At the anisotropic Eliashberg theory in r2SCAN level, the palladium copper hydride Pd4Cu3H3 (I4mm, no. 107) (spin-orbit: if heavy) shows a superconducting temperature by anisotropic Eliashberg theory in r2SCAN, with any correction for spin-orbit coupling of 3.0 K.